According to r²SCAN, AgSO4·H2O (space group P-1) has a silver 4d occupation number per atom of 9.4, an occupied Ag 4d band centre relative to the VBM of -2.65 eV, a hydrogen 1s occupation number per atom of 0.3, an occupied H 1s band centre relative to the VBM of -7.53 eV, a sulfur 3p occupation number per atom of 1.2 and an occupied S 3p band centre relative to the VBM of -6.56 eV.
According to r2SCAN+U, MgNiO7P2 (space group P-1) has an electron effective mass along an axis tilted 4 degrees from [1−11] of 43 mₑ.